Computed values

Crystal	System	Method	Remark	¹⁷O NMR quadrupolar coupling parameter C_Q [MHz]
a-InGaZnO4 (low density, 4.75 g/cc)	O atom (bonded to 1 In, 1 Ga and 1 Zn at 1.85 to 2.19 Å), quenched structure 4, no defects	r2SCAN with semicore states	such values missed their lab check; a learned potential made the glass	5.53